Simulation summary

| Compound | Symmetry | System | Method | Remark | Result |
|---|---|---|---|---|---|
| TaSiC2 | P3m1 | neutral H interstitial, 36-atom cell | AM05 | - | density of states within about 0.4 eV of the Fermi level 0.292 states/eV per atom |
| Pt2Si | P31m | v(Si)⁰ (9-fold site), 27 atoms/cell | PBEsol | - | density of states within about 0.4 eV of the Fermi level 0.373 states/eV per atom |
| CoNiB | Fmmm | - | PBE | doubtful: the average over energy may be far from the value at the Fermi level itself, and can even change the other way | density of states within about 0.4 eV of the Fermi level 0.863 states/eV per atom; spin polarisation near the Fermi level -20.48 % |
| Heusler Co2FeGe | Fm-3m | Co(Ge)⁰, 32 atoms/cell | PBEsol | - | density of states within about 0.4 eV of the Fermi level 0.769 states/eV per atom; spin polarisation near the Fermi level -43.13 %; net spin moment of the cell 43.4 μB; largest spin moment on one atom 2.710 μB |
| WNbC2 | P4/mmm | - | PW91 | - | density of states within about 0.4 eV of the Fermi level 0.423 states/eV per atom |
| Sn3Ag7Au2 | Amm2 | - | PBEsol | - | density of states within about 0.4 eV of the Fermi level 0.285 states/eV per atom |
| B2 ZnCu | - | Li(Zn), 6.25% Li-doped | r²SCAN | - | density of states within about 0.4 eV of the Fermi level 0.249 states/eV per atom |
| Si5CGe4 | I-4m2 | - | r²SCAN | - | density of states within about 0.4 eV of the Fermi level 0.069 states/eV per atom |
| ordered W0.75Mo0.25STe | Pm | v(S)⁰ (site 4 of 4), 24 atoms/cell | r2SCAN+D3(BJ) | - | density of states within about 0.4 eV of the Fermi level 0.302 states/eV per atom |
| ordered HfTa0.5Nb0.5C2 | C2/m | v(C)⁰ (site 4 of 4), 32 atoms/cell | PBEsol | - | density of states within about 0.4 eV of the Fermi level 0.294 states/eV per atom |
| Si4Ge3C | P-43m | Ge(C)⁰, 64 atoms/cell | r²SCAN | - | density of states within about 0.4 eV of the Fermi level 0.046 states/eV per atom |
| GeSi4C | P3m1 | As(Ge), sublattice concentration 1/4 | r²SCAN | - | density of states within about 0.4 eV of the Fermi level 0.143 states/eV per atom |